When monoclinic Cs2HAsO4·2H2O (P21/c, no. 14) is calculated with r2SCAN, the ωLO,max is 3425 cm-1.
We ran r2SCAN+rVV10 on rhombohedral Mg3In2Se6 (R3, no. 146) (remark: without LO-TO splitting) and found that its highest Γ-point phonon frequency is 335 cm-1.
When tetragonal Ba2MnO4 (I4/mmm, no. 139) (at 600 K) is calculated with r2SCAN+U, the frequency below which phonons contribute 50% of κL is 73 cm-1 and the frequency below which phonons contribute 90% of κL is 315 cm-1.
When orthorhombic Ba4GaSbO8 (Cmmm, no. 65) (at 600 K) is calculated with r2SCAN, the phonon thermal conductivity in the a direction inside one 100 nm grain is 1.8 W/m·K, the b-axis κph within one 100 nm crystallite is 1.5 W/m·K and the κL along c in a single 100 nm grain is 1.8 W/m·K.